Simulation summary

C3 Mg1 S6 Ta6 in C2/m was studied in r²SCAN, where its theoretical VBM–CBM gap equals 0.00 eV.

Al4 Ir2 Ni1 Y1 in R-3m was studied in r²SCAN, where its Y 4d partial density of states at the Fermi level per eV per Y atom equals 0.72, its Ni 3d partial density of states at the Fermi level per eV per Ni atom equals 0.57, its Ir 5d partial density of states at the Fermi level per eV per Ir atom equals 0.52 and its Al 3p partial density of states at the Fermi level per eV per Al atom equals 0.28.

Within r²SCAN, Ru1 Ti2 V2 in I4/mmm is found to have a CIE 1976 lightness of 80, an a* of 0.00, a color parameter b* of 0.00 and a CIELAB chroma of 0.00.

Al1 Co3 Y2 in P6_3/mmc was studied in r²SCAN, where its bare plasma frequency ω_pl equals 2.55 eV, its RMS Fermi velocity equals 2.67 ×10⁵ m/s, its resistivity–mean free path product (ρλ) equals 24.5 ×10⁻¹⁶ Ω m², its ω_p,min equals 1.97 eV, its largest principal plasma frequency equals 3.43 eV and its ρλ along the most favorable axis equals 16.4 ×10⁻¹⁶ Ω m².

As2 Cd1 Cs2 Rb2 in R-3m was studied in r2SCAN+rVV10, where its mean Bader charge on cesium atoms equals 0.69 e, its mean Bader charge on rubidium atoms equals 0.73 e, its mean Bader charge on cadmium atoms equals -0.06 e and its mean Bader charge on arsenic atoms equals -1.39 e.

Within r²SCAN, Au9 Mg2 in C2/m is found to have an unscreened free-electron (Drude) plasma energy of 6.66 eV, a minimum unscreened plasma energy over polarizations of 6.16 eV, a localised surface plasmon Q factor (−ε_1/ε_2) for 633 nm light of 2.2, a solar absorptance at zero transmittance of 22 %, a fraction of daylight transmitted by a 10-nm-thick film of 45 % and a width of the hyperbolic region of 0.00 eV.

Within r²SCAN, Ca2 Ir5 Si2 Sn1 in P4/mbm is found to have a formation energy from the elements of -0.68 eV per atom.

Within r²SCAN, Y3IrPtIn3 in P-6 (remark: metallic, and in good metals electrons carry most of the heat) is found to have a bulk-to-shear modulus ratio of 2.32, a longitudinal sound velocity of 3.96 km/s, a transverse wave speed c_T of 2.07 km/s, a Debye sound velocity v_D of 2.32 km/s, a Debye temp. of 242 K and a κ_L,min of 0.56 W/m·K.

Na2BaU2O7 in I4/mmm was studied in r2SCAN+U, where its magnetic moment per atom equals 0.00 Bohr magnetons per atom.

Eu1 P1 Rb1 S4 in P2_1/m was studied in HSE, where its theoretical VBM–CBM gap equals 2.14 eV.

Within r²SCAN, Ac1 K2 Np1 O6 in P2_1/c is found to have a formation energy from the elements of -2.81 eV per atom.

Within HSE, C24H22CoN8O4S2 in P-1 is found to have a theoretical E_g (direct) of 3.10 eV.

Within r²SCAN, LiCa4Ag3 in Pmm2 is found to have an electron count per formula unit in the interstitial region of 0.31.

Within r²SCAN, Cu1 Ga3 Ti2 in Cm is found to have a CIE 1976 lightness of 72, an a* of 2, a color parameter b* of -1 and a CIELAB chroma of 3.

Co1 F6 Fe1 Na1 in P-31c was studied in r2SCAN+U, where its theoretical E_g (direct) equals 2.42 eV.

Within r²SCAN, Ca2Rh2Sn in C2/c is found to have an interband part of Im ε(ω) at a photon energy of 3 eV of 9.6 and an interband part of Im ε(ω) at a photon energy of 5 eV of 4.3.

Within r²SCAN, Tl3 Tm1 in Pm-3m is found to have a bare plasma frequency ω_pl of 6.85 eV, an RMS Fermi velocity of 9.96 ×10⁵ m/s and a resistivity–mean free path product (ρλ) of 11.2 ×10⁻¹⁶ Ω m².

Cl4 Rb1 Sb1 in P2_1/c was studied in r2SCAN+rVV10, where its average QTAIM atomic volume of Rb equals 27.4 Å³, its average QTAIM atomic volume of Sb equals 22.8 Å³ and its average QTAIM atomic volume of Cl equals 31.3 Å³.

Ag5 Ca2 Zn4 in Fmmm was studied in r²SCAN, where its unscreened free-electron (Drude) plasma energy equals 5.22 eV, its minimum unscreened plasma energy over polarizations equals 4.66 eV, its lowest plasmon excitation energy equals 9.01 eV, its localised surface plasmon Q factor (−ε_1/ε_2) for 633 nm light equals 1.6, its solar absorptance at zero transmittance equals 23 % and its fraction of daylight transmitted by a 10-nm-thick film equals 40 %.

Within r2SCAN+rVV10, C15H10BrNO2 in Cc is found to have a number of electrons in occupied 2p states per N atom of 3.2, a barycentre of the filled part of the N 2p band referenced to the valence band edge E_v of -6.62 eV, a number of electrons in occupied 4p states per Br atom of 4.9 and a barycentre of the filled part of the Br 4p band referenced to the valence band edge E_v of -3.35 eV.

Within r2SCAN+U, Ag1 Cu3 F9 in P2_1 is found to have a mean Bader charge on silver atoms of 1.29 e, a mean Bader charge on copper atoms of 1.58 e and a mean Bader charge on fluorine atoms of -0.67 e.

Within r²SCAN, Au2 Ga1 in Cmc2_1 is found to have an interband part of Im ε(ω) at a photon energy of 3 eV of 8.7 and an interband part of Im ε(ω) at a photon energy of 5 eV of 4.7.

Within r2SCAN+U+rVV10, Cl4 O1 Tl1 W1 in C2/m is found to have a number of electrons in occupied 2p states per O atom of 4.8, a barycentre of the filled part of the O 2p band referenced to the valence band edge E_v of -4.87 eV, a number of electrons in occupied 3p states per Cl atom of 5.3 and a barycentre of the filled part of the Cl 3p band referenced to the valence band edge E_v of -2.85 eV.

Within r²SCAN, Ge1 Ni3 in I4/mmm is found to have a reflectance (λ = 450 nm) of 50 %, a reflectance (λ = 550 nm) of 59 %, a reflectance (λ = 633 nm) of 64 % and a reflectance (λ = 650 nm) of 64 %.